Formula	Symmetry	Case	Functional	Bader charge of the Ru atom (defect charge +4) [e]	Bader charge of the Ru atom (defect charge +2) [e]	Bader charge of the Ru atom (defect charge +1) [e]	Bader charge of the Ru atom (defect charge 0) [e]	Bader charge of the Ru atom (defect charge -1) [e]	Bader charge of the Ru atom (defect charge -2) [e]
rhombohedral BaTiO3	R3m	Ru on Ba's site	r²SCAN	2.12	1.77	1.46	1.14	0.83	0.56